Computed values

| Compound | Space group | Case | Functional | Remark | Result |
|---|---|---|---|---|---|
| tetragonal AgCuHgSiSe4 | No. 82 | - | PET-OMAD-S (machine-learned potential) | without LO-TO splitting | top zone-centre optical mode 395 cm⁻¹ |
| trigonal BaRhSbO6 | No. 149 | - | HSE06 | - | net magnetization 0.22 μB/atom |
| monoclinic MgCu2Ga | No. 12 | - | PBEsol | - | atomic volume 13.8 Å3/atom |
| monoclinic CdIn2SiAs3P | No. 8 | - | r2SCAN+rVV10 | - | me* 0.07 m₀ |
| orthorhombic VW2C2N | No. 38 | - | HSE06 | - | DOS within ~0.2 eV of EF 0.069 states/eV per atom |
| orthorhombic HfTa2W3 | No. 35 | - | optPBE-vdW | - | atomic volume 17.7 Å3/atom |
| trigonal SrCoO6Br | No. 149 | using the SrCoO6I cell parameters | r2SCAN | without LO-TO splitting | top zone-centre optical mode 685 cm⁻¹ |
| trigonal Th2NAsO | No. 156 | - | PBEsol | - | atomic volume 19.4 Å3/atom |
| monoclinic Ba4TeSI2 | No. 10 | - | PBEsol | without LO-TO splitting | top zone-centre optical mode 190 cm⁻¹ |
| monoclinic MgMoSe4 | No. 15 | - | r2SCAN+rVV10 | - | atomic volume 24.5 Å3/atom |
| monoclinic Cd3Hg3Se2Te4 | No. 8 | - | MS1 | doubtful: it includes the strain energy of another functional's geometry | enthalpy of formation -0.37 eV/atom |
| NbMo7 | P4/mmm | - | HSE06 | - | atomic volume 15.7 Å3/atom |
| orthorhombic Mg2ZnO3 | No. 71 | - | M06-HF | - | theoretical band gap Eg 10.65 eV |
| MgSe | R3m | -0.8% uniaxial strain along [1-100] | PET-MAD-S 1.6+D3(BJ) (machine-learned potential) | - | atomic volume 25.9 Å3/atom |
| trigonal MgLaPt2Zn2 | No. 164 | - | rev-vdW-DF2 | - | enthalpy of formation -0.79 eV/atom |
| antiperovskite Ti3InN | - | +2% (001) biaxial strain | r2SCAN | without LO-TO splitting | top zone-centre optical mode 631 cm⁻¹ |
| MgCd4S2Se3 | Imm2 | +1.5% biaxial strain in the (001) plane | PBEsol | doubtful | total (electronic + ionic) dielectric constant 10.0 |
| orthorhombic WNi2 | No. 71 | - | PBEsol | - | polycrystalline shear wave velocity 2.885 km/s; Debye temperature from elastic constants 419.9 K |
| rhombohedral Cd3HgSb4As4 | No. 160 | +3% (0001) biaxial strain | HSE06 | - | theoretical band gap Eg 0.00 eV |
| orthorhombic ordered Ba0.75Ca0.25Te | No. 65 | -1% (001) biaxial strain | LDA | - | E(ε) − E(0) 1.796 meV/atom; average in-plane normal stress (+ tensile, − compressive) -0.713 GPa |
| tetragonal CaZr2Pt3 | No. 123 | - | MACE-MPA-0 (machine-learned potential) | - | polycrystalline shear modulus in the Voigt-Reuss-Hill approximation 35.41 GPa; Young's modulus (Voigt–Reuss–Hill average) 95.50 GPa; elastic modulus C11 145.0 GPa; elastic modulus C12 97.86 GPa; elastic modulus C13 75.96 GPa; elastic modulus C33 156.4 GPa |
| hexagonal LaAu5 | No. 191 | - | PBEsol | without LO-TO splitting | top zone-centre optical mode 197 cm⁻¹ |
| tetragonal Ti2SiPTe2 | No. 115 | using the Hf2SiPTe2 cell parameters | r2SCAN+D3(BJ) | - | DOS within ~0.2 eV of EF 0.311 states/eV per atom |
| tetragonal Ir3Cu | No. 123 | - | PBEsol | - | bulk modulus B 309 GPa |